Calculated properties

* the gas-phase ion-pair formation e⁻ + MnCp(CO)2(PH3) → Mn(CO)2(PH3)⁺ + Cp⁻ + e⁻: B2GP-PLYP-D3(BJ)//ωB97X-D3(BJ) (remark: not checked against measurements; the double hybrid and the other functionals disagree) thermochemical threshold E_th(0 K) 10.12 eV
* In₂O₃ in the amorphous state, In atom (bonded to 5 O; to 6 O without the defect; 2.64 Å from the defect) at an O vacancy (charge 0; the missing O was bonded to 4 In; nearest metals In at 1.7 Å, In at 2.2 Å, In at 2.3 Å, In at 2.6 Å and In at 3.8 Å): r²SCAN (remark: such values missed their lab check, which had only other elements; a learned potential made the glass; it may ionize in a larger cell; includes a lasting rearrangement of the glass) quadrupole coupling constant C_Q of ¹¹⁵In -327 MHz, asymmetry η_Q of the quadrupole coupling tensor 0.63